Calculated properties

1. Mg2RuPt9 (P4/mmm), neutral Mg vacancy, 24-atom cell: OFR2 D(E) averaged from about 0.4 eV below to about 0.4 eV above E$_{F}$ 1.027 states/eV per atom
2. ZrFeP (Pnma, #62): hybrid DFT (HSE06) D(E) averaged from about 0.4 eV below to about 0.4 eV above E$_{F}$ 0.459 states/eV per atom
3. Au3In4Sn2 (P-3m1), neutral Sn vacancy, 36-atom cell: SOGGA D(E) averaged from about 0.4 eV below to about 0.4 eV above E$_{F}$ 0.380 states/eV per atom
4. Ba$_{2}$GaBi$_{5}$ (I4mm, #107): SG4 D(E) averaged from about 0.4 eV below to about 0.4 eV above E$_{F}$ 0.514 states/eV per atom
5. ScAu$_{8}$Ga$_{2}$ (P$\bar{1}$, #2): DFT (PBEsol) D(E) averaged from about 0.4 eV below to about 0.4 eV above E$_{F}$ 0.293 states/eV per atom, G$_{H}$ 25.57 GPa, Young's modulus (Voigt–Reuss–Hill average) 72.39 GPa, isotropic Poisson ratio (VRH) 0.416, longitudinal wave velocity of the polycrystalline aggregate 3.357 km/s, polycrystalline transverse sound velocity 1.276 km/s
6. LaMnAl$_{11}$ (P$\bar{1}$, #2), $\mathrm{Zn_{Al}}$ defect (next to 10 Al), 1 out of 22: HSE03 D(E) averaged from about 0.4 eV below to about 0.4 eV above E$_{F}$ 0.379 states/eV per atom
7. MnO$_{2}$ (Pnnm, #58), neutral $\mathrm{V_{Mn}}$ defect, simulation box of 24 atoms: DFT (PBEsol) D(E) averaged from about 0.4 eV below to about 0.4 eV above E$_{F}$ 0.474 states/eV per atom, degree of spin polarisation around E$_{F}$ -15.26 %, net spin magnetic moment per cell 3.496 μ_B, largest local magnetic moment (spin contribution) 2.090 μ_B
8. Mo$_{2}$C (P$\bar{3}$1m, #162): DFT (PBEsol) D(E) averaged from about 0.4 eV below to about 0.4 eV above E$_{F}$ 0.682 states/eV per atom